bare Cu(111) surface, surface Cu atom (bonded to 9 Cu, and to S of the adsorbate; 0.1 Å above the adsorbate-free surface's top heavy atom) beside intact adsorbed PhSH, coverage = 1.14/nm2 / r²SCAN ΔSCF on r²SCAN+rVV10 geometries (remark: its lab check passed, but had no case like this) / Cu 2p3/2 binding energy (referenced to the Fermi level, calibrated to one measured line) 932.78 eV / ΔE_B(Cu 2p3/2) relative to the substrate line -0.02 eV / ΔBE_initial(Cu 2p3/2) vs. substrate peak 0.00 eV / ΔBE_final(Cu 2p3/2) vs. substrate peak -0.02 eV